Calculated properties

Calculations on the Fe-Sn compound Fe₂Sn (P3̄m1, No. 164) with WC yield a density of states within about 0.2 eV of the Fermi level of 0.693 states/eV per atom, a mean Fermi velocity of 4.386 10⁵ m/s, a spin polarisation near the Fermi level of -42.84 % and a largest spin moment on one atom of 2.411 μB.

Calculations on NO₃Sc₄ (Pm3̄m, No. 221) with HSE yield a volume of 10.9 Å³/atom.

With WC, we obtain for the cobalt iron bismuth oxide CoFeBi₂O₈ (Cmmm, No. 65) (+1.5% isotropic strain within the (100) plane) (remark: doubtful: the result may owe much to the strain of another method's geometry) a net magnetic moment of 0.39 μB/atom.

With PBEsol0, we obtain for sinoite (N₂OSi₂) a theoretical smallest direct gap of 7.248 eV.

With r²SCAN, we obtain for the Mg-Y-Pd compound MgY₂Pd₃ (P4/mmm, No. 123) a volume of 19.6 Å³/atom.

Calculations on the Mg-La-Cu-Al compound MgLa₂Cu₃Al₄ (P4̄m2, No. 115) with PET-OMAD-S (machine-learned potential) (remark: doubtful: it relaxed to a cell whose proportions differ from the given one's by over 8%) yield a shear modulus (Hill average) of 22.07 GPa, a Young's modulus (Hill average) of 60.06 GPa, an elastic constant C11 of 86.79 GPa, an elastic constant C12 of 58.57 GPa, an elastic constant C13 of 65.95 GPa and an elastic constant C33 of 95.02 GPa.

With GGA-PBEsol, we obtain for α-B₂O₃ (P3₁21, No. 152) (relaxed from P31) a lowest optical phonon at the zone centre (negative if imaginary) of 111.0 cm⁻¹, a mean electronic relative permittivity of 2.894, a long-wavelength refractive index (mean over directions) of 1.701 and a birefringence (extraordinary less ordinary index) of -0.018. Measurements on it find a refractive index of 1.648 (hexagonal, at 589 nm) and a size of the birefringence of 0.033 (hexagonal).

With r2SCANh, we obtain for the barium tantalum sulfide BaTa₂S₆ (C2/m, No. 12) (-1% isotropic strain within the (100) plane) a theoretical band gap of 2.07 eV.

With r2SCAN+D3(BJ), we obtain for Pt₂SSe₅V (P3m1, No. 156) a density of states within about 0.2 eV of the Fermi level of 0.389 states/eV per atom, a spin polarisation near the Fermi level of 64.17 % and a largest spin moment on one atom of 1.584 μB.

Calculations on Au (Fm3̄m, No. 225) (-0.75% isotropic strain within the (111) plane) with AM05 yield a reflectance at 589 nm of 53.72 %, a refractive index at 589 nm of 1.350, an extinction coefficient at 589 nm of 2.479, a refractive index at 193 nm of 1.935 and an extinction coefficient at 193 nm of 1.421. Experiment gives unstrained Au (Fm-3m) a refractive index of 0.21 (at 600 nm, 298 K, bulk sample).

With GGA-PBEsol, we obtain for CCl₆TeZn₆ (P4/mmm, No. 123) a reflectance at 589 nm of 21.28 %, a refractive index at 589 nm of 2.547, an extinction coefficient at 589 nm of 0.602, a refractive index at 193 nm of 1.796 and an extinction coefficient at 193 nm of 1.581.

Calculations on C₉H₅N (P1̄, No. 2) (under 0.5 GPa) with r2SCAN+D3(BJ) yield a hole mass (harmonic mean over directions) of 2.841 m_e.

With HSE, we obtain for the sodium indium aluminum selenide Na₂InAlSe₄ (I4̄, No. 82) a formation energy of -1.07 eV/atom.

With N12, we obtain for B₂In₂PSb₃ (P4̄m2, No. 115) a lowest optical phonon at the zone centre (negative if imaginary) of 27.30 cm⁻¹.

Calculations on ReS₂Se₄V₂ (P3m1, No. 156) with rev-vdW-DF2 yield a density of states within about 0.2 eV of the Fermi level of 0.548 states/eV per atom, a spin polarisation near the Fermi level of -20.22 % and a largest spin moment on one atom of 0.832 μB.

With r²SCAN, we obtain for the manganese cobalt gallium silicide Mn₄Co₂GaSi (P4̄m2, No. 115) (+2.4% isotropic strain within the (001) plane) a theoretical band gap of 0.00 eV.